DFT results

* jervisite (NaScSi2O6): r²SCAN incompressibility 112 GPa
* Sc5PS4 (Immm): r²SCAN incompressibility 105 GPa
* hexagonal Nb2Co3Ga (P63/mmc): r²SCAN incompressibility 188 GPa
* Cu7V6O19 (P-1): r2SCAN+U incompressibility 134 GPa
* cubic MgCuP (F-43m): r²SCAN incompressibility 97 GPa
* rhombohedral SrNiH6 (R-3m): r²SCAN incompressibility 41 GPa
* chalcopyrite CdSnSb2: r²SCAN incompressibility 43 GPa
* orthorhombic SrIr2In5 (Immm): r²SCAN incompressibility 71 GPa
* tetragonal HfVSi (P4/nmm): r²SCAN incompressibility 172 GPa
* monoclinic TiNb2C3 (C2/m): r²SCAN incompressibility 296 GPa
* rhombohedral KTi4N5 (R-3m): r²SCAN incompressibility 199 GPa
* monoclinic Cs2NaVO4 (P21/m): r²SCAN incompressibility 36 GPa
* orthorhombic Ba(H2Se)(SeH)2 (Pmc21): r2SCAN+rVV10 incompressibility 20 GPa
* orthorhombic Sr2CeO4 (Pbam): r2SCAN+U incompressibility 103 GPa
* triclinic C13H9N5Cl2 (P-1): r2SCAN+D4 incompressibility 10 GPa
* trigonal HfZr2Rh3 (P-3m1): r²SCAN incompressibility 177 GPa
* triclinic YAsS4 (P-1): r2SCAN+rVV10 incompressibility 22 GPa
* triclinic TlSr2IrO6 (P-1): r²SCAN incompressibility 130 GPa
* monoclinic AgMgGaSe3 (Cc): r²SCAN incompressibility 53 GPa
* cubic Li3HgN (Pm-3m): r²SCAN incompressibility 48 GPa
* monoclinic Pd5Au7 (C2/m): r²SCAN incompressibility 167 GPa
* LiNO3 (R-3c): r²SCAN incompressibility 46 GPa; vs experiment: bulk modulus = 40 GPa
* hexagonal Bi2Si3O9 (P63/m): r²SCAN incompressibility 58 GPa
* rhombohedral Nb3N2 (R-3c): r²SCAN incompressibility 287 GPa